MgCd3Zn2Te5Se (space group Cm)
functional: HSE06
ΔH_mix relative to MgCd₃Zn₂Se₆ (Cm) and MgCd₃Zn₂Te₆ (Cm): 22.20 meV atom⁻¹